* the reaction Ir(CH2CHCH2)(CO)2* → Ir(CH2CHCH2)(CO)* + CO* on Si-terminated IrSi(011) (axes b < a < c): harmonic transition-state theory on RPBE//rev-vdW-DF2 (remark: the barrier may be too low, as DFT didn't follow the whole path) decadic logarithm of the forward rate coefficient in s⁻¹ at 200 °C 7.4, decadic logarithm of the forward rate coefficient in s⁻¹ at 300 °C 8.3, decadic logarithm of the forward rate coefficient in s⁻¹ at 400 °C 8.9, 300 °C reverse rate constant per site at unit coverages, log10(k/s⁻¹) 5.4
* pristine m-HfO₂(1̄11), ordered monolayer of the phosphonic acid C11H23O3P (R-PO(OH)2 → RPO3H* + H*, R = undec-10-enyl, H* on a surface anion), 4.58 molecules per nm², 2 per cell: rev-vdW-DF2 (remark: this kind of calculation missed its lab check; a proton has passed between the heads, so the equation gives their average form) monolayer thickness (top atom of the uncoated surface to top atom of the molecules, excluding H) 15.4 Å
* SiO₂ (amorphous, 4.1 surface OH per nm²), Si atom (in C3H7Cl2Si; bonded to C and 2 Cl, and to O of the surface) of the adsorbed product of the step O-H* + Si(nPr)Cl3 → O-Si(nPr)Cl2* + HCl, coverage 0.69 per nm²: HSE06 ΔSCF on r2SCAN+rVV10 geometries (remark: its lab check passed, but had no case like this; one small patch, and a learned potential made the glass; the surface is metastable, as it has a lower form; the product may have lower forms) Si 2p3/2 BE (vs. E_vac of the adsorbate-free surface, one-point calibration to experiment) 108.54 eV, Si 2p3/2 CLS relative to the substrate component -0.37 eV
* HNMe2 adsorbed on Ru(0001), with a full layer of H in fcc hollows, coverage 0.99 per nm², intact: vdW-DF2 (remark: not checked against measurements) energy of adsorption, negative when adsorption is favorable -0.47 eV
* reaction Ti(N(CH3)2)2N* + H* → Ti(N(CH3)2)N* + HN(CH3)2* on N/Ti-terminated TiN(100): optB88-vdW//rev-vdW-DF2 (remark: this method puts whole depositions too far uphill) reaction energy E_rxn, non-interacting separate adsorbates 1.03 eV
* SiBr₂I₂ on Si-terminated HfSi(210) (b < c < a setting): rev-vdW-DF2 (remark: this method missed its lab check on binding energies; an adsorbate has partly split; some starts fell apart, so it may be short-lived) harmonic free energy of adsorption at 10 Pa and 200 °C -1.92 eV, harmonic free energy of adsorption at 10 Pa and 300 °C -1.66 eV, harmonic free energy of adsorption at 10 Pa and 400 °C -1.41 eV
* gaseous BCl2: ωB97X-D3(BJ) dipole moment μ 0.28 D
* HF-assisted [GeF₄-F]⁻ + H2O reaction (Ge–F bond cleavage, aqueous), 3 further explicit waters, etchant at 1 mol/L, associative path: ωB97M-V/C-PCM//B3LYP-D4 (remark: this method missed its lab check) G_rel of the reactant complex (RC) at 25 °C, with the infinitely separated reactants set to zero 32.7 kJ mol⁻¹, Gibbs free energy of the first transition state (Ge-O bond formation) relative to the separated reactants at 25 °C 35.6 kJ mol⁻¹, Gibbs free energy change for forming the intermediate adduct from the separated reactants at 25 °C -10.8 kJ mol⁻¹, G_rel of the second TS (Ge–F bond rupture with 4 H transfers, 25 °C, isolated reactants = 0) 49.7 kJ mol⁻¹, relative free energy of the product complex (PC) at 25 °C, with the sum of the isolated reactants set to zero 35.1 kJ mol⁻¹
* (2×1) phase of H-covered Si(001), band of the wag of BH2 bonded to Ge and Si (one mode per cell) at the reacting site after the step BH3(g) + H* → BH2* + H2(g) (at a surface Ge atom next to Si), 2.4 nm² cell: DFT (PBEsol) (remark: the product may have lower forms) ω_harm 752 cm⁻¹
* alpha-aluminium oxide, fluorine–vacancy defect pair (FO–VAl), charge 0, spin 1, about C1 symmetry, nucleus: Al with 6 O at 1.82 to 1.99 Å, 1.93 Å from the atom with the most spin: r2SCAN on HSE06 geometries quadrupole coupling constant CQ(²⁷Al) 3.15 MHz, net spin within the atom's Voronoi cell -0.005 electrons
* the gas-phase protolysis Ir(acac)3 + HCl → Ir(acac)2Cl + Hacac, Hacac: acetylacetone (enol), acac: acetylacetonate: ωB97M-V//ωB97X-D3(BJ) Eckart tunneling correction factor for the highest transition state at 100 °C 1, Eckart tunneling correction factor for the highest transition state at 200 °C 1, Eckart tunneling correction factor for the highest transition state at 300 °C 1, Eckart tunneling correction factor for the highest transition state at 400 °C 1
* H at an interstitial site in amorphous In-Ga oxide (In:Ga = 1:5 at. ratio), Fermi level at the conduction band minimum, against ½H2: HISS (remark: a learned potential made the glass; not checked against measurements) formation energy spread (1σ) over sites at charge +1 0.31 eV, σ(E_form) over sites (q = -1, hydride only at q = -1) 0.31 eV
* amorphous InGaZnO4 (cooled at 270 K/ps), O atom (of a hydroxyl; neighbours Zn at 2.04 Å (which has 6 O), Zn at 2.06 Å (4 O), In at 2.24 Å (6 O); H at 0.975 Å; 0.98 Å from the defect) at interstitial H (charge +1; as a hydroxyl; nearest metals Zn at 2.4 Å, Zn at 2.5 Å, Ga at 2.6 Å, In at 2.8 Å and Zn at 2.8 Å): HSE06 on r2SCAN geometries (remark: such values missed their lab check; a learned potential made the glass; includes a lasting rearrangement of the glass) C_Q (e²qQ/h) of ¹⁷O -5.67 MHz, quadrupole asymmetry parameter η 0.39
* gaseous (SiH2O)3, name: cyclotrisiloxane: ωB97X-D3(BJ) Si-O bond distance 1.641 Å, Si-H bond distance 1.477 Å
* bare RuAl (110) substrate, surface Ru atom (bonded to 6 Al and 4 Ru, and to I of the adsorbate; 0.1 Å above the adsorbate-free surface's top heavy atom; one of 4 alike) beside intact adsorbed SiI4, coverage 1.00 per nm²: RPBE ΔSCF on r2SCAN+rVV10 geometries (remark: its lab check passed, but had no case like this; at best metastable, as a reacted form is lower) Ru 3d5/2 CLS relative to the substrate component -0.03 eV
* gas-phase oxidative addition MoCp2 + SiH2Cl2 → MoH(SiHCl2)Cp2: ωB97X-D3(BJ) Mo partial charge in the first reactant (Hirshfeld scheme) 0.36 e, length of the silicon–hydrogen bond that reacts in the second reactant 1.47 Å, Si-H Mayer BO (reacting bond, reactant 2) 0.94, Hirshfeld charge at the Si center of the second reactant 0.35 e
* reaction Mo((CH3)3CN)2Cl2(g) + 2/3 BH3(g) → Mo(s) + 2 CH3C(CH2)CH3(g) + 2/3 BCl3(g) + 2 H2(g) + N2(g): RPBE//rev-vdW-DF2 (remark: this method missed its lab check, putting depositions too far uphill) electronic energy change of the reaction, ΔE 0.70 eV, ΔG at 200 °C with each gas at 1 bar -2.47 eV, ΔG at 300 °C with each gas at 1 bar -3.03 eV, ΔG at 400 °C with each gas at 1 bar -3.60 eV
* gaseous NbBr2⁻, quintet, anion of: niobium dibromide: PBE0-D3(BJ)//ωB97X-D3(BJ) (remark: the singlet is spin-contaminated, so the true gap may differ much; a ground state's spin is unsure) electronic energy of the singlet state with respect to the quintet state 0.72 eV
* hexagonal close-packed elemental sodium, r2SCAN structure: LAK ⟨vF⟩ 11.2 ×10⁵ m/s
* monoclinic ZrO₂, space group P21/c, with Gd on 3.12% and Nb on 3.12% of cation sites, stress-free, one quasi-random Zr30GdNbO64 cell: DFT (PBEsol) (remark: not checked against measurements) average ion-clamped dielectric constant ε∞ 5.34
* H₃O⁺-mediated Si–N hydrolysis in the SiN_x cluster model Si(NH₂)₂F-NH₂ in aqueous acid, 3 further explicit waters, etchant at 1 mol/L, associative path: LC-ωPBE-D3(BJ)/SMD//B3LYP-D4 (remark: this method missed its lab check; ωB97M-V's Si-N barriers are far below those from measured etch rates) Gibbs free energy of activation ΔG‡ at 25 °C for the greatest climb from the reactants or any previously reached minimum (whether or not on the path) 42.9 kJ mol⁻¹, log10(k_Eyring/s⁻¹) per bond at 25 °C with 1 mol/L etchant 5.3
* the reaction NbI5* + SiI3* → NbI4* + SiI4* on Si-terminated NbSi2(10-12): harmonic transition-state theory on rev-vdW-DF2 (remark: this method missed its lab check on barriers; close to its periodic image, so may depend on the cell's size; further bonds break past the saddle) lg(kf/s⁻¹) at 200 °C, site-normalised, unit coverages 6.2, lg(kf/s⁻¹) at 300 °C, site-normalised, unit coverages 7.4, lg(kf/s⁻¹) at 400 °C, site-normalised, unit coverages 8.2
* interstitial N in the Ir(111) subsurface, 1.7 N atoms/nm², most stable site 2.15 to 4.3 Å deep: r2SCAN+rVV10 on rescaled rev-vdW-DF2 geometries (remark: the same calculation in rev-vdW-DF2 missed its lab check on pure metals) absorption energy of N relative to NH₃(g) − 3/2 H₂(g) (negative = exothermic) 3.82 eV, energy relative to the N adatom 3.13 eV
* 3C-carborundum, interstitial tungsten atom (Wᵢ), with the pure elements as reservoirs: r2SCAN with HSE06 band edges (remark: a lower state may be missing; not checked against measurements) defect formation energy E^f for a mid-gap Fermi level 10.04 eV, equilibrium charge state for a mid-gap Fermi level 2 e